monoclinic ZrO2 (P21/c), Cl on O's site next to Nb on Zr's site, charge -2, on the O site with 3 Zr at 2.05 to 2.16 Å, atom: Nb with 5 O at 2.03 to 2.25 Å, 1 Cl at 2.46 Å and 1 Zr at 2.74 Å, part of the defect by HSE06 ΔSCF on r2SCAN geometries (remark: such values missed their lab check, which had only other elements) → Nb 3d XPS chemical shift vs. Nb on the Zr site (q = +1) -5.63 eV